HSE06-D3(BJ) on r²SCAN+rVV10 geometries run on lone NO molecule on substrate-free graphene with a C6 ring vacancy whose 6 perimeter carbon sites are occupied by oxygen (remark: r2SCAN+rVV10 missed its lab check on the few such cases measured) finished: adsorption energy (in its physisorption well on the way in, negative if bound) = -0.088 eV, adsorption energy (in its physisorption well on the way out, negative if bound) = -0.090 eV
HISS run on zinc-blende InP in F-43m, Ti on In's site, net spin 0 μB at charge +1 and 1 μB at charge 0 (remark: this method missed its lab check) finished: transition level above valence band (+1/0) = 0.37 eV, transition level below conduction band (+1/0) = 1.36 eV [expt.: InP (F-43m): defect level below the conduction band = 0.63 eV (for Ti, donor, Ti4+/Ti3+, DLTS)]
RPBE//r²SCAN+rVV10 run on clean Ta(110), reaction WF5* → WF4* + F* (further dissociation; following WF6 → WF5* + F*; the grafted W is bonded to four Ta of the surface), surface supercell of 1.23 nm² (remark: not checked against measurements; the starting surface has a lower form) finished: reverse barrier = 1.34 eV
HSE06 ΔSCF on r²SCAN+rVV10 geometries run on OH/H-terminated Ge(100)-(2×1) (one of each per dimer, all OH on the same side of the dimer row), O atom (in C4H10AlO; bonded to C and Al) of the adsorbed product of the step O-H* + AlMe2(OiPr) → O-AlMe(OiPr)* + CH4, surface concentration Γ = 0.78 nm⁻² (remark: its lab check passed, but had no case like this; the product may have lower forms) finished: core-level O 1s binding energy (from the vacuum level of the adsorbate-free surface, calibrated to one measured line) = 535.01 eV
r2SCAN meta-GGA run on Mo in Im-3m, ordered alloy with Nb substituting for 1 of 16 Mo atoms, uncharged Mo15Nb ordered cell, symmetry Pm-3m, pulled along [100] under uniaxial stress finished: distance between the Mo-Mo neighbours that the load stretches most (at 12.5% tensile strain) = 3.618 Å, distance between the Mo-Mo neighbours that the load stretches most (at 15% tensile strain) = 3.750 Å, distance between the Mo-Mo neighbours that the load stretches most (at 17.5% tensile strain) = 3.888 Å
r²SCAN ΔSCF run on amorphous In-Ga-Zn oxide (In:Ga:Zn = 3:2:1), O atom (of a hydroxyl; neighbours Ga at 2.04 Å (which has 5 O), In at 2.19 Å (6 O), In at 2.27 Å (4 O); H at 0.983 Å; 0.98 Å from the defect) at interstitial H (charge -1; as a hydroxyl; nearest metals Ga at 2.5 Å, Ga at 2.6 Å, Ga at 2.6 Å, In at 2.8 Å and In at 2.8 Å) (remark: a learned potential made the glass; it may ionize in a larger cell; metals trap two of the electrons, and in HSE06 such forms are almost never as stable as charge +1; includes a lasting rearrangement of the glass; without the cell's charged background, about 0.2 eV higher per unit of positive charge) finished: core-level O 1s binding-energy shift (relative to its element's mean in the defect-free film) = 1.71 eV
RPBE on r²SCAN geometries run on RuSi in Pm-3m, dissolved Na, rich limits set by the pure elements or spontaneous vacancies, ignoring other compounds (remark: not checked against measurements) finished: equilibrium activation energy of diffusion as an interstitial, from its most stable site (Ru-rich) = 9.02 eV, equilibrium activation energy of diffusion as an interstitial, from its most stable site (Si-rich) = 8.55 eV
r2SCAN meta-GGA run on tetragonal TaAs in I4_1md, unsupported (001) film with a thickness of 1.17 nm, made, 8-atomic-layer slab, asymmetric termination, ordered F adsorption on the Ta-terminated top side at a coverage of 8.4 × 10¹⁴ atoms/cm² finished: density of states at the Fermi level (per atom of the conductor) = 0.334 states/(eV atom)
RPBE on r²SCAN geometries run on Li substituting for Ru in amorphous Ru70Ta30, arithmetic mean over sites (remark: not checked against measurements; a learned potential made the glass) finished: substitution energy (against bulk Li and bulk Ru) = 0.52 eV
B3LYP-D4/C-PCM run on first transition state in the aqueous oxidation of the Si-Si bond of SiH3-SiH3 (a cluster model of silicon) by H2O2, 6 further explicit waters, etchant at 1 mol/L, multistep oxidation; at this point: Si-O forms and 2 H transfers finished: Si-Si distance (bond to the leaving group) = 2.347 Å, magnitude of the imaginary frequency = 78 cm-1, Si-O distance (forming bond) = 2.331 Å, angle between the forming bond and the bond to the leaving group = 81 degrees
TASK on r²SCAN+rVV10 geometries run on a shorted capacitor of wurtzite Al0.67Sc0.33N (0001) between Mo(110) electrodes, 8 cation planes thick, ordered alloy with zigzag chains of the rarer cation, bcc Mo strained to fit the film, abrupt single-domain model, with 1/3 N removed for each outermost cation at its top interface, polarized toward the top interface (remark: not checked against measurements) finished: shift of the top interface's electron barrier from the stoichiometric interface's = -0.45 eV
HSE06 ΔSCF on r²SCAN geometries run on a-In-Ga-O (cation ratio In:Ga = 2:1), In atom (neighbours O at 2.08, 2.18, 2.19, 2.21 and 2.27 Å; H at 1.91 Å; nearest metal Ga at 3.11 Å; 1.91 Å from the defect) at an O vacancy holding two H (charge 0; as two H on metals; the missing O was bonded to 4 In; nearest metals In at 2.2 Å, In at 2.2 Å, In at 2.3 Å, In at 2.4 Å and Ga at 3.7 Å) (remark: not checked against measurements; a learned potential made the glass) finished: core-level In 3d binding-energy shift (relative to its element's mean in the defect-free film) = -0.19 eV
HSE06 hybrid DFT run on monoclinic HfO2 in P21/c, Ca on Hf's site next to interstitial Li, charge 0, spin 1/2, about C1 symmetry, nucleus: Ca with 7 O at 2.21 to 2.41 Å and 1 Li at 2.34 Å, part of the defect, 2.36 Å from the atom with the most spin (remark: this charge is never the stable one) finished: quadrupole coupling eQVzz/h of ⁴³Ca = -2.51 MHz, field-gradient asymmetry η = 0.49, net spin on the atom (in its Voronoi cell) = 0.009 electrons, net s spin on the atom (in its PAW sphere) = 0.001 electrons, net p spin on the atom (in its PAW sphere) = 0.003 electrons, net d spin on the atom (in its PAW sphere) = 0.004 electrons
r²SCAN-D4/SMD//B3LYP-D4 with no outer waters run on aqueous conversion of [RuO(C2O4)(H2O)3] (octahedral, triplet, ligand bound by 2 carboxyl O) to [Ru(C2O4)(OH)2(H2O)2] (octahedral, singlet, ligand bound by 2 carboxyl O), balanced by liquid water; ligand, in any protonation state: oxalate (remark: not checked against measurements) finished: standard Gibbs energy change at 25 °C = 22.4 kJ/mol
r²SCAN-D4//ωB97X-D3(BJ) run on gas-phase formation of SiBr3OCH2CH3 and HBr from SiBr4 and CH3CH2OH by protonolysis finished: reaction enthalpy at 298 K = -38.3 kJ/mol
optB88-vdW//rev-vdW-DF2 run on COOH* on Ir(211) at an EtCp precoverage of 1.6 nm⁻², A = 1.82 nm² (remark: the same calculation in rev-vdW-DF2 missed its lab check on clean surfaces) finished: formation energy (against H2O(g), CH4(g) and H2(g)) = 0.54 eV
r²SCAN+rVV10 run on hydrogenated silicon-rich silicon nitride (SRN, a-SiN:H, H atomic fraction 13%) represented by Si52N56H16, one He atom, energetically preferred site in one glass model, centered 2.14 Å from the nearest atom of the unperturbed network, closest approach He–H at 2.16 Å (remark: not checked against measurements; the glass is a bond-switching model) finished: solution energy (from the free gas, negative if bound) = 0.05 eV, zero-point correction to the solution energy = 0.03 eV
r²SCAN-D4//ωB97X-D3(BJ) run on gas-phase dissociative ionization e⁻ + Pt(CO)3(PMe3) → Pt(CO)3 + PMe3⁺ + 2 e⁻ (remark: not checked against measurements) finished: thermochemical threshold energy at 0 K = 8.88 eV
binary-encounter-Bethe (BEB) theory on G0W0 levels//ωB97X-D3(BJ) run on gaseous CH2SiMe3, name: trimethylsilylmethyl radical (remark: not checked against measurements) finished: total electron-impact ionization cross section at 10 eV = 0.0898 Å², total electron-impact ionization cross section at 12 eV = 0.551 Å², total electron-impact ionization cross section at 15 eV = 2.15 Å², total electron-impact ionization cross section at 20 eV = 6.10 Å², total electron-impact ionization cross section at 30 eV = 11.5 Å², total electron-impact ionization cross section at 50 eV = 15.5 Å²
transition-state theory on HSE06-D3(BJ)//r²SCAN+rVV10 run on otherwise H-covered Si(001)-2×1, with its top layer of Ge, reaction GeH2C4H9* → GeH3* + CH2C(CH3)2(g) (β-hydride elimination; the group's β H atom goes to the Ge atom that bore the alkyl) at the two atoms of one dimer (Ge-GeH2C4H9 and Ge-H), 2.36 nm² cell (remark: not checked against measurements) finished: log10 of the rate constant of crossing the barrier in s⁻¹ (400 °C) = -11.1, log10 of the rate constant of crossing the barrier in s⁻¹ (600 °C) = -5.5, log10 of the rate constant of crossing the barrier in s⁻¹ (800 °C) = -1.9, log10 of the rate constant of crossing the barrier in s⁻¹ (1000 °C) = 0.6
rev-vdW-DF2 run on hydroxylated α-Al2O3(0001), with 15.3 bridging OH per nm², band of the bend of OH bonded to two Al (the highest in wavenumber of 3 such; one mode per cell) at the reacting site after the step O-H* + (O)2MoF4* → (O)3MoF3* + HF (earlier: MoF6 binds at O-H and loses F as HF, then the grafted group loses F as HF to another O-H), 1.4 nm² cell (remark: such values missed their lab check in r2SCAN+rVV10; the product may have lower forms) finished: harmonic wavenumber = 1039 cm-1
HSE06 hybrid DFT run on O vacancy with added H and OH near the interface of nitrided SiO2 on the polar faces of 4H-SiC, 0.9 Å into nitrided a-SiO2 from interface 1 (Si-face 4H-SiC(0001)/SiO2) (remark: one site in one model; its rebonding leaves an atom further out short of a bond; the defect moves or rebonds away from this site) finished: net spin moment (charge state +1) = 1 μB, largest Hirshfeld spin of one atom, on Si (charge state +1) = 0.56 μB
HSE06 hybrid DFT run on monoclinic Ga2O3, platinum replacing gallium, charge 0, spin 1/2, on the Ga site with 6 O at a mean 2.00 Å, about C1 symmetry, nucleus: Ga with 6 O at 1.93 to 2.13 Å, 3.13 Å from the atom with the most spin finished: quadrupole coupling eQVzz/h of ⁶⁹Ga = 16.3 MHz, field-gradient asymmetry η = 0.46, net spin on the atom (in its Voronoi cell) = -0.001 electrons, net s spin on the atom (in its PAW sphere) = -0.001 electrons, net p spin on the atom (in its PAW sphere) = -0.001 electrons
RPBE//r²SCAN+rVV10 run on (111) surface of CoSi2, terminated by a Si-Co-Si trilayer and initially bare, after adsorbing 8.2 I per square nanometre, reaction 1/2 I2(g) → I(surface), cell area 1.10 nm² (remark: not checked against measurements) finished: mean reaction energy (from zero up to this coverage) = -0.56 eV, mean reaction energy (from 3.6 per nm² up to this coverage) = -0.23 eV